DFT results

non-crystalline In-Ga oxide of metal composition In:Ga = 1:5, Ga atom (bonded to 4 O at 1.82 to 1.89 Å) (the 2nd highest in coupling of 4 such), defect-free, melt-quenched sample 4
functional: r2SCAN with semicore states
remark: such values missed their lab check; a learned potential made the glass
nuclear quadrupole coupling constant C_Q of ⁷¹Ga: 15.2 MHz